Formula; Symmetry; Case; Theory; Remark; Energy of formation [eV]
YSc7N8; Fm-3m; neutral N-site vacancy (V_{N}) (next to 6 Sc), 32-atom supercell, elemental reference states; r²SCAN+SOC; doubtful; 3.8
In3Ga4AlP8; Pm; neutral Ga-on-In antisite defect (Ga_{In}) (site 1 of 3), 32-atom supercell, elemental reference states; DFT-PBEsol; -; -0.4
MnZn2WO6; R3; neutral Mn-on-Zn antisite defect (Mn_{Zn}) (6-fold site), 40-atom supercell, elemental reference states; MS1; "not the ground state; doubtful: it includes the strain energy of another functional's geometry"; -0.8
Ba2Ta2O7; Cmcm; neutral Ba-site vacancy (V_{Ba}) (12-fold site), 44-atom supercell, elemental reference states; DFT-r2SCAN; -; 10.1
MgSc2Zn; P4/mmm; neutral Sc-on-Zn antisite, 32-atom cell, from the pure elements; SevenNet-0 (machine-learned potential); -; 1.0
Sc6WSb2; P31m; neutral Sb-on-Sc antisite defect (Sb_{Sc}) (12-fold site), 27-atom supercell, elemental reference states; DFT-HSE06; doubtful: it includes the strain energy of another functional's geometry; 0.9
Mn4CuAl5; P4/mmm; neutral Cu-site vacancy (V_{Cu}), 40-atom supercell, elemental reference states; r²SCAN+rVV10; doubtful: it includes the strain energy of another functional's geometry; 0.7
Ru4Al3B2; P4/mmm; neutral Al-site vacancy (V_{Al}) (next to 8 Ru), 36-atom supercell, elemental reference states; DFT-r2SCAN; doubtful; 3.7
Ga2Al2PAs3; Cm; neutral As vacancy (site 4 of 4), 32-atom cell, from the pure elements; MS0; doubtful: it includes the strain energy of another functional's geometry; 4.3
BaNi2SnSb; P4/nmm; neutral Sb-site vacancy (V_{Sb}), 30-atom supercell, elemental reference states; optB88-vdW; doubtful: it includes the strain energy of another functional's geometry; 2.3
Pb2SSe; Cm; neutral S-site vacancy (V_{S}) (site 2 of 3), 36-atom supercell, elemental reference states; PET-MAD-S 1.6 (machine-learned potential); -; 2.8
La6Bi3SbTe2; C2/m; neutral Te-site vacancy (V_{Te}), 36-atom supercell, elemental reference states; PET-OMAD-S (machine-learned potential); -; 3.1